compound & theory & interface distance d$_{int}$ [Å] \\
\hline
titanium aluminide (101)/TiO2-terminated strontium titanate (001) stack & r2SCAN+rVV10 & 1.40 \\
indium(101)/sodium tantalate (120) stack & r2SCAN+rVV10 & 2.32 \\